Calculated properties

r2SCAN+rVV10 run on a Si dangling bond (backed by two Si and one O) near the interface of HfO2 on Si(001), 0.4 Å into the Si from interface 1, the upper (001) face of Si against HfO2, total charge 0, reaction: Si• + NH3 → Si-NH2 + H (remark: one path at one site in one model; the bonds that change differ from those named; the released atom ends up bonded, not free; not checked against measurements) finished: energy of the transition state with respect to the neutral dangling bond plus free NH₃ = 0.31 eV